rhombohedral Sc2V3Rh [#166] was studied in AM05, where its calculated energy gap equals 0.00 eV. Within DFT (LDA), tetragonal Sr2Au3AlPb4 [#115] is found to have a density of states within about 0.2 eV of the Fermi energy of 0.398 states/eV per atom. orthorhombic Ti3Ir2PdZnIn2 [#38] was studied in DFT-PBEsol, where its calculated energy gap equals 0.00 eV. ScSi2 [C2/m] was studied in hybrid DFT (HSE06), where its density of states within about 0.2 eV of the Fermi energy equals 0.305 states/eV per atom. tetragonal BaAg2AlSe4 [#121] was studied in r2SCAN+SOC, where its density of states within about 0.2 eV of the Fermi energy equals 0.377 states/eV per atom. Within hybrid DFT (HSE06), tetragonal Ag5Cu [#123] is found to have a calculated energy gap of 0.00 eV. orthorhombic Hf3NbO8 [#65] was studied in DFT (LDA), where its volume equals 10.3 Å3/atom. Within TPSS, rhombohedral ordered Cr3Sn0.5Si0.5 [#148] is found to have a density of states within about 0.4 eV of the Fermi energy of 0.835 states/eV per atom. RhNi3 [Pmmn] was studied in HSEsol (remark: doubtful: the cell isn't fully relaxed), where its volume equals 11.7 Å3/atom. Within rVV10, monoclinic CI3F3Si [#12] is found to have a volume of 27.8 Å3/atom. rhombohedral Au6Al [#148] was studied in DFT-PBEsol, where its volume equals 17.1 Å3/atom. stannite Ag2ZnSiSe4 (biaxially strained by -1.5% in the (001) plane) was studied in SevenNet-l3i5 (machine-learned potential), where its strain energy equals 1.898 meV per atom and its avg. in-plane stress (+ = tension) equals -0.813 GPa. Within DFT (r2SCAN), cubic Ba2LaCoO6 [#225] (biaxially strained by +1% in the (001) plane) is found to have a volume of 14.9 Å3/atom. Within MS-PBEl, rhombohedral Cd5Hg2Te7 [#160] is found to have a calculated smallest valence-to-conduction band gap at the same k-point of 0.145 eV. orthorhombic HfZrW2Si2 [#38] (fixed HfTiW2Si2 cell) was studied in DFT-PBEsol, where its density of states within about 0.2 eV of the Fermi energy equals 0.567 states/eV per atom. Within MACE-MPA-0 (machine-learned potential), tetragonal Fe4Rh5Zn [#123] is found to have a C44 of 104.4 GPa, a Poisson's ratio (Voigt–Reuss–Hill average) of 0.347, a polycrystalline longitudinal sound velocity of 5.350 km s⁻¹, a polycrystalline transverse sound velocity of 2.591 km s⁻¹ and a Θ_D (elastic) of 361.7 K. orthorhombic MgMn2SeTe2 [#71] was studied in DFT (r2SCAN) (remark: not the ground state), where its density of states within about 0.2 eV of the Fermi energy equals 0.036 states/eV per atom, its DOS spin polarization near E_F equals 99.00 % and its largest local spin magnetic moment μ_spin equals 4.612 μ_B. rhombohedral NiGeO3 [#155] (ordered, space group R32, 75% unlike pairs) was studied in DFT (r2SCAN), where its largest local spin magnetic moment μ_spin equals 1.666 μ_B and its ΔE relative to the R-3 ordered structure (25% unlike pairs) equals 36.06 meV per atom. Within MACE-MPA-0 (machine-learned potential), orthorhombic Cu3ZnAl2 [#74] (biaxially strained by -2.4% in the (001) plane) is found to have a strain energy of 10.94 meV per atom and an avg. in-plane stress (+ = tension) of -5.896 GPa. Within DFT-PBEsol, SrIr2O6 [P-31m] (+0.75% uniaxial strain along [0001]) is found to have a magnetic moment of 0.15 Bohr magnetons per atom. Co2NiAl3 [P4/mmm] was studied in DFT-PBEsol, where its reflectivity R(λ = 589 nm) equals 46.58 %, its refractive index at 589 nm equals 2.274, its k at 589 nm equals 2.512, its refractive index at 193 nm equals 2.124 and its k at 193 nm equals 2.451. monoclinic C14H8Se2 [#14] was studied in DFT (LDA), where its electron effective mass m* equals 2.24 m0. Within hybrid DFT (HSE06), monoclinic Si [#12] (biaxially strained by +2.4% in the (010) plane) is found to have a calculated smallest valence-to-conduction band gap at the same k-point of 1.576 eV, a harmonic mean of the directional hole effective masses of 0.264 m0, a strain energy of 15.06 meV per atom and an avg. in-plane stress (+ = tension) of 4.667 GPa. When unstrained Si (phase not stated) is measured, the smallest direct gap is 3.4 eV (4.2 K, at Γ point) and the hole mass is 0.16 m_e (smallest effective mass). trigonal CaInVF6 [#149] (+1% uniaxial deformation along [0001]) was studied in PET-OMat-S (machine-learned potential), where its strain energy equals 0.098 meV per atom and its σ_uniaxial (tensile > 0) equals 0.177 GPa.